Computed values

At the PET-OMAD-S (machine-learned potential) level, the Sc-Au-In-Sn compound Sc8Au6InSn (No. 12) shows a bulk modulus of 97 GPa.